* bilayer of H-MoSTe (Te-Mo-S from the bottom) on H-MoSTe (S-Mo-Te from the bottom) in AbA AbA stacking, sites lettered from the bottom, anions in capitals: DFT (LDA) (remark: not checked against measurements) energy relative to AbA BcB stacking 62.45 meV per unit cell, interlayer distance between facing atomic planes 4.216 Å